Simulation summary

When MgBe2SeS2 (Cc) (+2.4% uniaxial strain along [001]) is calculated with HSE06, the a-axis length is 6.333 angstrom, the b-axis lattice constant is 11.12 angstrom, the c lattice constant is 6.493 angstrom, the theoretical density is 2.856 g/cm^3, the average nearest-neighbor distance is 2.180 angstrom and the distance from magnesium to the closest atom in its first coordination shell is 2.417 angstrom.
We ran r²SCAN on L12 NbRu3 (Pm-3m) (-0.8% biaxial strain in the (111) plane) and found that its a-axis length is 3.857 angstrom, its theoretical density is 11.46 g/cm^3, its average nearest-neighbor distance is 2.716 angstrom, its distance from niobium to the closest atom in its first coordination shell is 2.716 angstrom, its largest Nb–ligand distance in the first coordination shell is 2.739 angstrom and its lattice strain perpendicular to the (111) planes is 0.499 %.
When KNaPb2Br6 (R3) (+0.8% uniaxial strain along [1-100]) is calculated with r²SCAN, the a-axis length is 7.830 angstrom, the c lattice constant is 20.53 angstrom, the theoretical density is 4.393 g/cm^3, the average nearest-neighbor distance is 3.032 angstrom, the distance from lead to the closest atom in its first coordination shell is 3.011 angstrom and the largest Pb–ligand distance in the first coordination shell is 3.065 angstrom.
When PbClI (P-1) is calculated with r²SCAN+rVV10, the a-axis length is 4.551 angstrom, the b-axis lattice constant is 6.248 angstrom, the c lattice constant is 8.128 angstrom, the theoretical density is 5.831 g/cm^3, the average nearest-neighbor distance is 2.959 angstrom and the Pb–neighbour distance averaged over the 7 closest atoms is 3.178 angstrom.
When Ga3GeCN3 (Pm) is calculated with r²SCAN, the a-axis length is 5.216 angstrom, the b-axis lattice constant is 3.195 angstrom, the c lattice constant is 5.531 angstrom, the theoretical density is 6.051 g/cm^3, the average nearest-neighbor distance is 1.932 angstrom and the lattice angle β of the conventional cell is 90.13 °.
When Cr2Mn (Cmcm, No. 63) (+0.8% biaxial strain in the (010) plane) is calculated with r²SCAN, the a-axis length is 2.830 angstrom, the b-axis lattice constant is 11.80 angstrom, the c lattice constant is 4.008 angstrom, the theoretical density is 7.891 g/cm^3, the average nearest-neighbor distance is 2.394 angstrom and the distance from manganese to the closest atom in its first coordination shell is 2.417 angstrom.
When In2NAs (P-4m2) is calculated with r²SCAN, the a-axis length is 3.925 angstrom, the c lattice constant is 5.534 angstrom, the theoretical density is 6.206 g/cm^3, the average nearest-neighbor distance is 2.332 angstrom, the distance from nitrogen to the closest atom in its first coordination shell is 2.252 angstrom and the largest N–ligand distance in the first coordination shell is 2.252 angstrom.
When La2GeMoO8 (I-4, No. 82) (+2.4% biaxial strain in the (001) plane) is calculated with r²SCAN, the a-axis length is 5.419 angstrom, the c lattice constant is 11.44 angstrom, the theoretical density is 5.679 g/cm^3, the average nearest-neighbor distance is 1.904 angstrom, the distance from germanium to the closest atom in its first coordination shell is 1.792 angstrom and the largest Ge–ligand distance in the first coordination shell is 1.792 angstrom.
We ran r²SCAN on Sc2S3 (R-3, No. 148) (at 1 GPa) and found that its a-axis length is 6.395 angstrom, its c lattice constant is 18.15 angstrom, its theoretical density is 2.884 g/cm^3, its average nearest-neighbor distance is 2.539 angstrom, its distance from sulfur to the closest atom in its first coordination shell is 2.531 angstrom and its largest S–ligand distance in the first coordination shell is 2.638 angstrom. When Sc2S3 (Sc2S3 type, orthorhombic, Fddd) at ambient pressure is measured, the density is 2.89 g/cm³ (298 K).
When Co3NiSi4 (R3) is calculated with r²SCAN, the a-axis length is 6.211 angstrom, the c lattice constant is 7.642 angstrom, the theoretical density is 6.787 g/cm^3 and the average nearest-neighbor distance is 2.302 angstrom.
We ran HSE06 on RhAsS (P2_13, No. 198) and found that its a-axis length is 5.773 angstrom, its theoretical density is 7.247 g/cm^3, its average nearest-neighbor distance is 2.321 angstrom and its S–neighbour distance averaged over the 4 closest atoms is 2.370 angstrom. Experiment gives RhAsS (pyrite-type derivative) a density of 7.22 g/cm³ (298 K, X-ray density).
We ran r²SCAN on Ni2AuGa (P4/mmm) (-1.2% biaxial strain in the (001) plane) and found that its a-axis length is 3.758 angstrom, its c lattice constant is 3.628 angstrom, its theoretical density is 12.45 g/cm^3, its average nearest-neighbor distance is 2.612 angstrom, its distance from gallium to the closest atom in its first coordination shell is 2.612 angstrom and its largest Ga–ligand distance in the first coordination shell is 2.657 angstrom.